First-principles data

| compound | space group | system | functional | calculated band gap [eV] |
|---|---|---|---|---|
| InLiNiZr₂ | Cmmm | ε_biax = -1% in the (001) plane | LDA | 0.00 |
| ordered Ge₀.₅Si₀.₅O₂ | C2 | at 6 GPa | GW (G₀W₀@PBEsol) | 7.24 |